First-principles data

crystal  space group  method  result
BeHgS2  Pmc21  PET-MAD-S 1.6 (machine-learned potential)  Hill shear modulus 32.52 GPa; E_Hill 85.06 GPa; ν (Hill average) 0.308; longitudinal sound velocity vl (polycrystalline) 4.471 km/s; transverse sound velocity vt of the polycrystalline aggregate 2.355 km/s; Debye temperature from elastic constants 291.9 K
trigonal PtPbSbO6  P312  MACE-MPA-0 (machine-learned potential)  Hill shear modulus 38.29 GPa; E_Hill 95.77 GPa; elastic tensor component C11 175.7 GPa; elastic tensor component C12 78.15 GPa; elastic tensor component C13 26.88 GPa; elastic tensor component C33 61.88 GPa
tetragonal CaOs2Al3  P4/mmm  SevenNet-0 (machine-learned potential)  Hill shear modulus 33.54 GPa; E_Hill 92.71 GPa; elastic tensor component C11 162.0 GPa; elastic tensor component C12 128.4 GPa; elastic tensor component C13 105.9 GPa; elastic tensor component C33 175.6 GPa
trigonal ZrPt2S5Se  P3m1  rVV10  Hill shear modulus 31.74 GPa; E_Hill 78.03 GPa; elastic tensor component C11 162.1 GPa; elastic tensor component C12 43.61 GPa; elastic tensor component C13 21.59 GPa